{"compound": "La4CSeS2", "space_group": "P2/m", "method": "PET-MAD-S 1.6 (machine-learned potential)", "enthalpy of formation [eV per atom]": -1.87}
{"compound": "Mg4ZnO5", "space_group": "I4/m", "method": "DFT (r2SCAN)", "enthalpy of formation [eV per atom]": -2.75}
{"compound": "CrB-type nickel monoboride", "system": "+3% shear strain between [010] and [100]", "method": "DFT-PBEsol", "lowest ω_opt(Γ) (< 0 if imaginary) [cm^-1]": 208.1}
{"compound": "LaNi2Ge2", "space_group": "I4/mmm", "method": "r2SCAN+rVV10+SOC", "mean atomic volume [Å^3/atom]": 17.1}
{"compound": "ZrTiSn2C4", "space_group": "P3m1", "method": "r2SCAN+rVV10", "enthalpy of formation [eV per atom]": 0.21}
{"compound": "Ag2Al2SSe3", "space_group": "C2", "method": "DFT (r2SCAN)", "conduction-band effective mass [mₑ]": 0.19}
{"compound": "KSnAs", "space_group": "P3m1", "method": "hybrid DFT (HSE06)", "enthalpy of formation [eV per atom]": -0.43}
{"compound": "Y5InN6", "space_group": "P2/m", "system": "+0.8% biaxial strain in the (010) plane", "method": "DFT-PBEsol", "lowest ω_opt(Γ) (< 0 if imaginary) [cm^-1]": 81.11}
{"compound": "CsRbBi2S4", "space_group": "C2", "system": "+2.4% shear strain between [100] and [010]", "method": "hybrid DFT (HSE06)", "calculated direct gap Eg,dir [eV]": 2.765, "E_strain [meV per atom]": 0.402, "shear component of the stress tensor [GPa]": 0.144}
{"compound": "ordered Ta0.75Nb0.25As", "space_group": "C2", "method": "BEEF-vdW", "calculated electronic band gap [eV]": 0.00}
{"compound": "lanthanum ditelluride", "space_group": "C2/m", "method": "PET-OMAD-S (machine-learned potential)", "enthalpy of formation [eV per atom]": -1.14}
{"compound": "Si4GeSn3", "space_group": "Cmm2", "system": "+4.5% biaxial strain in the (001) plane", "method": "DFT (LDA)", "remark": "without LO-TO splitting", "maximum zone-center phonon frequency (no LO-TO splitting) [cm^-1]": 389}
{"compound": "PtN2O2", "space_group": "R-3m", "system": "at 3 GPa", "method": "rev-vdW-DF2", "lowest ω_opt(Γ) (< 0 if imaginary) [cm^-1]": 99.19}
{"compound": "V4C3O", "space_group": "Cmmm", "method": "hybrid DFT (HSE06)", "DOS near EF (about ±0.2 eV) [states/eV per atom]": 0.273}
{"compound": "ordered Mg0.6Zn0.2Cd0.2", "space_group": "Imm2", "system": "at 2 GPa", "method": "DFT-PBEsol", "remark": "without LO-TO splitting", "maximum zone-center phonon frequency (no LO-TO splitting) [cm^-1]": 294}
{"compound": "CuVO3", "space_group": "Cmcm", "method": "HISS", "remark": "doubtful", "calculated electronic band gap [eV]": 2.03}